Simulation summary

r²SCAN+rVV10 run on Ag2AlBSe4 in I-4 finished: magnetic moment per atom = 0.00 μB per atom
r²SCAN+rVV10 run on trigonal GeSb4Te7 finished: magnetic moment per atom = 0.00 μB per atom